Compound & Space group & Case & expt. & Theory & Remark & Result \\
\hline
B11 ZrAg & - & - & - & PBEsol & - & frequency of the lowest Γ-point optical mode (negative values denote imaginary frequencies) 129.0 cm⁻¹ \\
Li2AsCl & P-6m2 & at 6 GPa & - & r2SCAN & doubtful & density of states within about 0.2 eV of the Fermi energy 0.082 states/eV per atom \\
Ta$_2$O$_5$ & I4/mmm, #139 & external pressure of 10 GPa & Ta2O5 (phase not stated) at ambient pressure: band gap 4.0 eV (approximate) & HSE06@PBE & - & theoretical band gap E$_g$ 3.7 eV \\
ordered Sc$_{0.5}$Al$_{0.5}$N & P$\bar{3}$m1, #164 & +0.75% biaxial strain parallel to (0001) & - & PET-OMAD-S (machine-learned potential) & - & V/N 10 Å³ per atom \\
CoCuAl & P3m1, #156 & - & - & PBE & - & V/N 12 Å³ per atom \\
Ti$_2$CSn MAX phase & - & - & - & PBEsol & without LO-TO splitting & ω$_{max}$(Γ) 629 cm⁻¹ \\
diamond-cubic Ge & Fd$\bar{3}$m, #227 & external pressure of 1.5 GPa & Ge (diamond, Fd-3m) at ambient pressure: bulk modulus 75 GPa (single crystal, adiabatic) & GFN1-xTB (tight binding) & - & K$_0$ 78 GPa \\
FeOCl & P2/c, #13 & - & FeOCl (Pmmn): band gap 1.9 eV & HSE03 & - & theoretical band gap E$_g$ 2.6 eV \\
TaCr$_4$C$_5$ & R$\bar{3}$m, #166 & - & - & PET-OMat-S (machine-learned potential) & - & enthalpy of formation 0.0 eV atom⁻¹ \\
Ca$_3$PbF$_8$ & P4/mmm, #123 & - & - & PBE & - & elastic stiffness constant C$_{13}$ 43.39 GPa; elastic stiffness constant C$_{33}$ 145.3 GPa; elastic stiffness constant C$_{44}$ 24.97 GPa; Poisson's ratio from the Hill-averaged bulk and shear moduli 0.309; polycrystalline P-wave velocity 5.128 km/s; S-wave velocity of the polycrystalline material 2.695 km/s \\
ScAlO$_3$ & C2/m, #12 & - & - & MACE-MPA-0 (machine-learned potential) & - & frequency of the lowest Γ-point optical mode (negative values denote imaginary frequencies) 117.2 cm⁻¹ \\
Bi2SSeTe & - & 2D sheet & - & r2SCAN & doubtful & valence band maximum below the vacuum level 6.2 eV \\